Calculated properties

compound & method & remark & result \\
\hline
BaZnO2(01-12) (P3_121)/Ba2In2O5(100) (Ima2) heterointerface & r2SCAN+rVV10 with HSE06 band edges & - & barrier height for holes going from BaZnO2 to Ba2In2O5 -0.558 eV; barrier height for electrons going from Ba2In2O5 to BaZnO2 1.24 eV \\
SrF2(110) (Fm-3m)/VFeSb(110) (F-43m) heterointerface & r2SCAN+rVV10 with HSE06 band edges & - & barrier height for holes going from SrF2 to VFeSb -5.75 eV; barrier height for electrons going from VFeSb to SrF2 1.88 eV \\
La2O2Se(0001) (P-3m1)/MgO(100) (Fm-3m) heterointerface & r2SCAN+rVV10 with HSE06 band edges & - & barrier height for holes going from La2O2Se to MgO 1.44 eV; barrier height for electrons going from MgO to La2O2Se -1.99 eV \\
Rb2S3(010) (Cmc2_1)/WO3(001) (P4/nmm) heterointerface & r2SCAN+rVV10 with HSE06 band edges & - & barrier height for holes going from Rb2S3 to WO3 1.37 eV; barrier height for electrons going from WO3 to Rb2S3 2.10 eV \\
P63/mmc CaIn2P2(0001) on Pbam Pb3O4(110) & r2SCAN+rVV10 with HSE06 band edges & - & barrier height for holes going from CaIn2P2 to Pb3O4 1.50 eV; barrier height for electrons going from Pb3O4 to CaIn2P2 0.900 eV \\
BeO2H2(011) (P2_12_12_1)/LiBr(100) (Fm-3m) heterointerface & r2SCAN+rVV10 with HSE06 band edges & - & barrier height for holes going from BeO2H2 to LiBr -1.57 eV; barrier height for electrons going from LiBr to BeO2H2 -0.105 eV \\
ZrSe2(0001) (P-3m1)/Sr4As2O(001) (I4/mmm) heterointerface & r2SCAN+rVV10 with HSE06 band edges & - & barrier height for holes going from ZrSe2 to Sr4As2O -0.653 eV; barrier height for electrons going from Sr4As2O to ZrSe2 -1.56 eV \\
RuSi(100) (P2_13)/SrCaGe(100) (Pnma) heterointerface & r2SCAN+rVV10 with HSE06 band edges & - & barrier height for holes going from RuSi to SrCaGe 0.0887 eV; barrier height for electrons going from SrCaGe to RuSi -0.0713 eV \\
P-43m Cu3NbS4(110) on Fd-3m Ge(110) & r2SCAN+rVV10 with HSE06 band edges & - & barrier height for holes going from Cu3NbS4 to Ge -1.58 eV; barrier height for electrons going from Ge to Cu3NbS4 0.332 eV \\
LaScO3(100) (Pnma)/SrTiO3(110) (Pm-3m) heterointerface & r2SCAN+rVV10 with HSE06 band edges & - & barrier height for holes going from LaScO3 to SrTiO3 -0.270 eV; barrier height for electrons going from SrTiO3 to LaScO3 2.23 eV \\
CoF2(101) (P4_2/mnm)/Mg3Sb2(10-11) (P-3m1) heterointerface & r2SCAN+rVV10 with HSE06 band edges & - & barrier height for holes going from CoF2 to Mg3Sb2 -3.12 eV; barrier height for electrons going from Mg3Sb2 to CoF2 1.33 eV \\
BN(0001) (P6_3/mmc)/GeTe(11-20) (R3m) heterointerface & r2SCAN+rVV10 with HSE06 band edges & - & barrier height for holes going from BN to GeTe -2.29 eV; barrier height for electrons going from GeTe to BN 2.52 eV \\
TbPO4(100) (I4_1/amd)/MoTe2(0001) (P6_3/mmc) heterointerface & r2SCAN+rVV10 with HSE06 band edges & 4f levels left out & barrier height for holes going from TbPO4 to MoTe2 -3.49 eV; barrier height for electrons going from MoTe2 to TbPO4 3.21 eV \\
MgTiO3(10-14) (R-3)/InP(110) (F-43m) heterointerface & r2SCAN+rVV10 with HSE06 band edges & - & barrier height for holes going from MgTiO3 to InP -3.28 eV; barrier height for electrons going from InP to MgTiO3 0.609 eV \\
RbErS2(10-14) (R-3m)/SiC(110) (F-43m) heterointerface & r2SCAN+rVV10 with HSE06 band edges & 4f levels left out & barrier height for holes going from RbErS2 to SiC -0.541 eV; barrier height for electrons going from SiC to RbErS2 0.398 eV \\
R-3m BaTiF6(10-10) on I41/a CaMoO4(001) & r2SCAN+rVV10 with HSE06 band edges & - & barrier height for holes going from BaTiF6 to CaMoO4 -2.30 eV; barrier height for electrons going from CaMoO4 to BaTiF6 -0.486 eV \\
In5Cl9(10-11) (R-3c)/HfGeO4(112) (I4_1/a) heterointerface & r2SCAN+rVV10 with HSE06 band edges & - & barrier height for holes going from In5Cl9 to HfGeO4 1.45 eV; barrier height for electrons going from HfGeO4 to In5Cl9 -1.11 eV \\
As2Te3(001) (C2/m)/Sr2GeSe4(010) (Ama2) heterointerface & r2SCAN+rVV10 with HSE06 band edges & - & barrier height for holes going from As2Te3 to Sr2GeSe4 0.993 eV; barrier height for electrons going from Sr2GeSe4 to As2Te3 -0.975 eV \\
WS2(0001) (P6_3/mmc)/Mg3Sb2(01-11) (P-3m1) heterointerface, coincidence cell 3 & r2SCAN+rVV10 with HSE06 band edges & - & barrier height for holes going from WS2 to Mg3Sb2 -0.0728 eV; barrier height for electrons going from Mg3Sb2 to WS2 0.914 eV \\
AlP(110) (F-43m)/CdSe(110) (F-43m) heterointerface & r2SCAN+rVV10 with HSE06 band edges & - & barrier height for holes going from AlP to CdSe 0.0998 eV; barrier height for electrons going from CdSe to AlP 0.975 eV \\
CdZnTe2(001) (P-4m2) [zincblende (100)]/BaSnO3(100) (Pm-3m) heterointerface & r2SCAN+rVV10 with HSE06 band edges & - & barrier height for holes going from CdZnTe2 to BaSnO3 2.50 eV; barrier height for electrons going from BaSnO3 to CdZnTe2 1.44 eV \\
LiZnP(110) (F-43m)/AlWO4(20-1) (C2/m) heterointerface & r2SCAN+rVV10 with HSE06 band edges & - & barrier height for holes going from LiZnP to AlWO4 1.63 eV; barrier height for electrons going from AlWO4 to LiZnP 1.15 eV \\
MgGeP2(001) (I-42d)/InP(100) (F-43m) heterointerface & r2SCAN+rVV10 with HSE06 band edges & - & barrier height for holes going from MgGeP2 to InP -0.272 eV; barrier height for electrons going from InP to MgGeP2 0.431 eV \\
CaO2(001) (I4/mmm)/CuCl(100) (F-43m) heterointerface & r2SCAN+rVV10 with HSE06 band edges & - & barrier height for holes going from CaO2 to CuCl -2.04 eV; barrier height for electrons going from CuCl to CaO2 0.709 eV \\